Computed values

| Crystal | Case | Functional | Remark | Result |
|---|---|---|---|---|
| ring cleavage of cyclo[BBB]* to give BBB* on the (110) facet of Mo | - | harmonic transition-state theory on optB88-vdW//rev-vdW-DF2 | the same calculation in rev-vdW-DF2 missed its lab check on barriers | log10 of the forward rate constant in s⁻¹ at 200 °C 12.1; log10 of the forward rate constant in s⁻¹ at 300 °C 12.3; log10 of the forward rate constant in s⁻¹ at 400 °C 12.4; log10 of the reverse rate constant in s⁻¹ at 300 °C 4.3 |
| the reaction Ru(cod)(CO)3* → Ru(CO)3* + cod* on Ru(0001) | cod: 1,5-cyclooctadiene | harmonic transition-state theory on optB88-vdW//rev-vdW-DF2 | the same calculation in rev-vdW-DF2 missed its lab check on barriers; a ligand is bound by another atom than usual | log10 of the forward rate constant in s⁻¹ at 200 °C -8.1; log10 of the forward rate constant in s⁻¹ at 300 °C -4.1; log10 of the forward rate constant in s⁻¹ at 400 °C -1.2 |